First-principles data

* FeB-type titanium monosilicide [Pnma], (010) face, 3.6 Å film: DFT-LDA (remark: doubtful: it includes the strain energy of another functional's geometry) surface energy γ 2.42 J m-2